He + Rb system (two neutral atoms in free space), lowest-energy state found, with respect to the isolated atoms by scalar-relativistic PBE0 (remark: not checked against measurements) -> pair potential V(r) at r = 0.3 Å 657.2 eV, pair potential V(r) at r = 0.35 Å 474.9 eV, pair potential V(r) at r = 0.4 Å 353.9 eV, pair potential V(r) at r = 0.45 Å 267.5 eV, pair potential V(r) at r = 0.5 Å 203.8 eV, pair potential V(r) at r = 0.6 Å 121.9 eV